Calculated properties

formula; space group; functional; atomic volume [A^3/atom]
trigonal Bi2PtTeSe4; P3m1; r2SCAN+D4; 27.1